[r2SCAN with semicore states] a-InGaZnO4 (cooling rate 3 K/ps), O atom (bonded to 2 In and 1 Ga at 1.80 to 2.16 Å), quenched structure 7, no defects (remark: such values missed their lab check; a learned potential made the glass): quadrupole coupling C_Q of ¹⁷O = 5.18 MHz